Within PBE0-D3(BJ)//ωB97X-D3(BJ), gaseous CoCp(PH3)⁺ (quartet, cation of: (cyclopentadienyl)(phosphine)cobalt) (remark: the doublet is spin-contaminated, so the true gap may differ much) is found to have an electronic energy of the doublet relative to the quartet of 0.46 eV.
Within rev-vdW-DF2 with spin-orbit coupling, the SWSe/SeWS bilayer of Janus WSSe in the AbA BcB configuration (stacking order: bottom → top, anions: uppercase) (remark: not checked against measurements) is found to have a calculated band gap of 1.22 eV.
Within scalar-relativistic MP2, a two-atom system of uncharged Be and Cl in free space (lowest state found, referenced to the free atoms) (remark: not checked against measurements) is found to have an interaction energy (0.7 Å apart) of 84.10 eV, an interaction energy (0.8 Å apart) of 56.20 eV, an interaction energy (0.9 Å apart) of 36.34 eV, an interaction energy (1 Å apart) of 21.96 eV, an interaction energy (1.1 Å apart) of 12.01 eV and an interaction energy (1.2 Å apart) of 5.413 eV.
the reaction Ru(tmm)(CO)3* → Ru(tmm)(CO)2* + CO* on Al-terminated RuAl(100) (tmm: trimethylenemethane) was studied in harmonic transition-state theory on rev-vdW-DF2 (remark: this method missed its lab check on barriers; a bond is so stretched that an adsorbate may be little more than its pieces; DFT didn't follow the whole path), where its log10 of the backward rate constant in s⁻¹ (300 °C, per site at unit coverages) equals -5.5.
Within r²SCAN+rVV10//rev-vdW-DF2, the reaction SiCH3* + H* → CH4* + Si* on Si-terminated C49-TiSi2(021) (axes a < c < b) (remark: not checked against measurements) is found to have a reaction energy (each species adsorbed separately) of 0.70 eV.
Within LDA + Kubo-Greenwood on PBEsol geometries, Si randomly substituted for Ni in nickel monosilicide (NiSi) (Pnma, #62) (12.0 defects per 100 lattice sites, i.e. 24% of the Ni sublattice, static lattice, directionally averaged) (remark: not checked against measurements; many defects may have changed form on relaxing; a cell changed shape, which a film might not allow) is found to have a residual resistivity of 81.4 μΩ cm and a residual resistivity per defect concentration of 6.8 μΩ cm per % of sites.
Within ωB97M-V//ωB97X-D3(BJ), the gas-phase dissociative ionization e⁻ + Se(OH)(OEt) → Se(OEt) + OH⁺ + 2 e⁻ (remark: not checked against measurements) is found to have a thermochemical threshold energy at 0 K of 15.82 eV.
An In atom (neighbours O at 2.12, 2.15, 2.20, 2.21 and 2.30 Å; nearest metal In at 3.16 Å; 3.34 Å from the defect) at an O vacancy (charge +2; the missing O was bonded to 3 In; nearest metals In at 2.0 Å, In at 2.3 Å, In at 2.7 Å, In at 3.2 Å and In at 3.3 Å) in indium zinc oxide (amorphous, 5 In per 1 Zn) was studied in HSE06 ΔSCF on r²SCAN geometries (remark: not checked against measurements; a learned potential made the glass; without the cell's charged background, about 0.2 eV higher per unit of positive charge), where its core-level In 3d binding-energy shift (relative to its element's mean in the defect-free film) equals 0.55 eV.
Within r2SCAN, a Zn atom (bonded to 4 O; 2.96 Å from the defect) at interstitial H (charge -1; as H on metal; nearest metals Ga at 1.5 Å, Ga at 2.8 Å, Zn at 3.0 Å, Ga at 3.1 Å and Zn at 3.7 Å) in InGaZnO4 in a low-density amorphous state at 5.24 g/cm³ (remark: such values missed their lab check; a learned potential made the glass; usually not the lowest form at this charge) is found to have a quadrupole coupling C_Q of ⁶⁷Zn of 32.3 MHz and a field-gradient asymmetry η of 0.24.
C on O's site in rhombohedral BaTiO3 (R3m) was studied in DD-RSH-CAM (remark: this charge state isn't settled), where its distance from the C atom to its nearest neighbour, O (charge +6) equals 1.26 Å, its displacement of the C atom from the lattice site (charge +6) equals 3.07 Å, its distance from the C atom to its nearest neighbour, O (charge +4) equals 1.26 Å, its displacement of the C atom from the lattice site (charge +4) equals 0.85 Å, its distance from the C atom to its nearest neighbour, O (charge +1) equals 1.37 Å and its displacement of the C atom from the lattice site (charge +1) equals 0.29 Å.
Within r2SCAN, the F_i–O_i center in diamond cubic silicon (Fd-3m, #227) (charge +1, C1 but nearly Cs symmetry, local vibrational mode: the 2nd highest of 3) is found to have an isotope shift of the harmonic wavenumber (¹⁸O in place of ¹⁶O at the defect's O) of -10.7 cm-1.
Si_Al at the (111) APB in scandium trialuminide (Al3Sc) (Pm-3m, #221) (displacement vector 1/2[1-10]) was studied in r²SCAN (VASP), where its Bader charge of Si (on the site nearest the fault plane) equals -1.6 e, its shortest Si-Al distance (on the site nearest the fault plane) equals 2.754 Å, its displacement of Si off its site (on the site nearest the fault plane) equals 0.04 Å, its Bader charge of Si (far from the fault) equals -1.6 e, its shortest Si-Sc distance (far from the fault) equals 2.817 Å and its displacement of Si off its site (far from the fault) equals 0.00 Å.
the gas-phase oxidative addition Ir(C2H4)(acac) + Si2H6 → Ir(C2H4)(SiH3)2(acac) (acac: acetylacetonate) was studied in PBE0-D3(BJ)//ωB97X-D3(BJ) (remark: the same calculation in ωB97M-V missed its lab check on transition metals' reaction enthalpies; the bond is only partly broken in the product), where its reaction enthalpy at 298 K equals -276.1 kJ/mol.
AlHI2 on the Al/Co-terminated (110) surface of CoAl was studied in detailed balance with unit sticking on optB88-vdW//rev-vdW-DF2 (remark: the same calculation in rev-vdW-DF2 missed its lab check on binding energies; an adsorbate has partly split; some starts fell apart, so it may be short-lived), where its log10 of the desorption rate constant in s⁻¹ (200 °C) equals -16.5, its log10 of the desorption rate constant in s⁻¹ (300 °C) equals -10.7 and its log10 of the desorption rate constant in s⁻¹ (400 °C) equals -6.6.
*CH2NCH → *CH2NC + *H on NiSi2(111) (Si-terminated) was studied in RPBE//rev-vdW-DF2 (remark: not checked against measurements; the surface itself rearranges), where its reaction energy (each species adsorbed separately) equals 0.25 eV.
Al substituting for Ta in amorphous Ta50Si20N30 (unweighted average over sites) was studied in PBEsol on r²SCAN geometries (remark: not checked against measurements; a learned potential made the glass; some hops end in hardly any well; sites were chosen for an easy hop of the host's atom), where its barrier to hop into a neighbouring Ta vacancy equals 0.53 eV and its activation energy of the vacancy hop relative to Ta's own (barrier difference less binding) equals -1.56 eV.
face-centred cubic rhodium (111) surface carrying one chlorine adatom per surface cell (surface area per cell: 100 Å²) was studied in PBEsol + Boltzmann transport (remark: the same calculation in r2SCAN missed its lab check), where its diffuseness 1 - p of electron scattering (share of drift momentum lost, 0 if specular) equals 0.749, its added resistivity times thickness per surface of a thick film equals 3.91 μΩ cm nm, its diffuse-scattering cross-section per defect equals 12.7 Å² and its rise in resistivity times thickness over the clean surface's, scaled to one defect per nm² equals 0.66 μΩ cm nm.
Au (single atom) / free-standing 1L h-BN with one V_N was studied in r²SCAN+rVV10 (remark: this method missed its lab check), where its binding energy (at its deepest site, against the free atom, positive if bound) equals 3.63 eV, its energy relative to the free atom (at the transition state for passing through) equals -0.17 eV, its energy relative to bulk Au (at its deepest site) equals 0.19 eV, its energy relative to bulk Au (at the transition state for passing through) equals 3.65 eV, its energy relative to an adatom on the pristine sheet (at its deepest site) equals -3.08 eV and its energy relative to an adatom on the pristine sheet (at the transition state for passing through) equals 0.38 eV.
the gas-phase dissociative electron attachment e⁻ + FeCp(CO)2 → Fe(CO)2⁻ + Cp was studied in B2GP-PLYP-D3(BJ)//ωB97X-D3(BJ) (remark: not checked against measurements; the double hybrid and the other functionals disagree; spin-contaminated; a ground state's spin is unsure), where its thermochemical threshold energy at 0 K equals 3.84 eV.
Within PBEsol + Boltzmann transport, B3 Nb2 (Cmcm, #63) (remark: the same calculation in r2SCAN missed its lab check) is found to have a phonon-limited resistivity at 673 K (along a) of 30.1 μΩ cm, a phonon-limited resistivity at 673 K (along b) of 40.9 μΩ cm, a phonon-limited resistivity at 673 K (along c) of 22.2 μΩ cm and a phonon-limited resistivity at 673 K (averaged over directions) of 29.2 μΩ cm.
Co grown pseudomorphically on Mo(110) was studied in r²SCAN+rVV10 (remark: this method missed its lab check on wetting), where its binding energy per atom of the first monolayer against free atoms (positive if bound) equals 4.89 eV and its energy per atom to bury the first monolayer under the substrate's top layer equals 0.69 eV.
Within r2SCAN, O-site N in amorphous In-Zn mixed oxide ([In]:[Zn] = 1:1) (parent site O, CN = 3: Zn 1.95 Å, In 2.05 Å, In 2.11 Å, Fermi level: CBM, references: ½N2, ½O2) (remark: a learned potential made the glass; not checked against measurements, and a related check on crystals missed; one site in one model) is found to have a formation energy (charge +1) of 4.50 eV and a formation energy (charge -1) of 4.25 eV.
Within r2SCAN, an O atom (bonded to 1 In and 3 Zn; 2.61 Å from the defect) at interstitial H (charge -1; as H on metal; nearest metals Zn at 1.6 Å, In at 2.1 Å, Zn at 2.6 Å, Zn at 3.2 Å and Zn at 3.2 Å) in indium zinc oxide (amorphous, 1 In per 5 Zn) (remark: not checked against measurements; a learned potential made the glass; usually not the lowest form at this charge; without the cell's charged background, about 0.2 eV higher per unit of positive charge; with the core hole its sign may differ) is found to have an initial-state O 1s binding-energy shift (relative to its element's mean in the defect-free film) of 0.01 eV and an initial-state O 1s binding-energy shift (relative to the same atom without the defect) of -0.29 eV.
A free-standing 2.83 nm thick (110) film of CuAl2 (I4/mcm) (27 atomic layers, both faces Al-terminated and cut 0.77 Å above the next Cu layer) was studied in RPBE on rescaled r²SCAN geometries (remark: this method missed its lab check on elements' work functions), where its work function equals 4.21 eV.